Calculated properties

Fe₄Pd₅Ag (space group P4/mmm, no. 123) was studied in DFT (r2SCAN), where its Im ε_inter at ħω = 3 eV equals 13 and its Im ε_inter at ħω = 5 eV equals 5.5.

AuSnSb2 (space group Cmmm) was studied in r²SCAN+rVV10, where its σ_abs/V for a small spherical nanoparticle in water at λ = 400–700 nm equals 5.9 μm²/μm³ and its σ_abs/V for a small spherical nanoparticle in water at λ = 700–1350 nm equals 1.2 μm²/μm³.